DFT results

B4 zinc oxide, oxygen–zinc divacancy, charge +1, spin 1/2, about C1 symmetry, nucleus: Zn with 4 O at 1.93 to 2.00 Å, 2.0 Å from the atom with the most spin, the higher in isotropic coupling's size of 2 such by HSE06 hybrid DFT (remark: the isotropic part lacks core polarization) => principal component of A(⁶⁷Zn) with the smallest absolute value -14.0 MHz, ⁶⁷Zn principal hyperfine coupling constant (intermediate in magnitude) -20.7 MHz, principal component of A(⁶⁷Zn) with the largest absolute value -21.5 MHz
c-silicon, Al on a lattice site complexed with Zn on a lattice site, charge 0, spin 1/2, about Cs symmetry, nucleus: Zn with 3 Si at 2.32 to 2.39 Å and 1 Al at 2.88 Å, part of the defect, 2.39 Å from the atom with the most spin by HSE06 hybrid DFT (remark: the cell is far too small for this state; the isotropic part lacks core polarization) => principal component of A(⁶⁷Zn) with the smallest absolute value 0.08 MHz, ⁶⁷Zn principal hyperfine coupling constant (intermediate in magnitude) -23.1 MHz, principal component of A(⁶⁷Zn) with the largest absolute value -27.5 MHz
monoclinic IGZO (P2/m, #10), missing Zn atom, Ga and Zn ordered in rows, charge -1, spin 1/2, about Cs symmetry, nucleus: Zn with 4 O at 1.96 to 2.02 Å, 4.39 Å from the atom with the most spin by HSE06 hybrid DFT (remark: this charge is never the stable one; the isotropic part lacks core polarization) => principal component of A(⁶⁷Zn) with the smallest absolute value -1.71 MHz, ⁶⁷Zn principal hyperfine coupling constant (intermediate in magnitude) -2.45 MHz, principal component of A(⁶⁷Zn) with the largest absolute value -3.00 MHz
4H-SiC (P63mc), Zn on Si's site, 4H polytype, charge +1, spin 3/2, on the hexagonal site of Si, about C3v symmetry, nucleus: Zn with 4 C at 2.06 to 2.08 Å, part of the defect, 2.06 Å from the atom with the most spin by HSE06 hybrid DFT (remark: the isotropic part lacks core polarization) => principal component of A(⁶⁷Zn) with the smallest absolute value -49.2 MHz, ⁶⁷Zn principal hyperfine coupling constant (intermediate in magnitude) -49.2 MHz, principal component of A(⁶⁷Zn) with the largest absolute value -49.2 MHz